crystal, symmetry, case, experiment, method, result
MnBr2 (manganese(II) bromide), "C2/m, #12", at a pressure of 1 GPa, "MnBr2 (trigonal, P-3m1) at ambient pressure: ordered moment = 5 μB (for Mn, 1.35 K)", vdW-DF-C09, maximum atom-resolved spin moment 4.404 Bohr magnetons
Mo2S3Se, "P3m1, #156", uniaxial [0001] strain of -2%, -, PBE+D2, hole effective mass (harmonic mean over directions) 0.684 mₑ
RuIrNiAl3, P4mm, -, -, SCAN, density of states N(E) averaged over approximately E_F ± 0.2 eV 0.257 states/eV per atom
NiAs-type magnesium telluride, -, -, -, PET-OMat-S (machine-learned potential), arithmetic mean of the Voigt and Reuss shear moduli 21.69 GPa; Young's modulus (Voigt–Reuss–Hill average) 56.29 GPa; relative energy vs. the wurtzite polymorph 54.63 meV/atom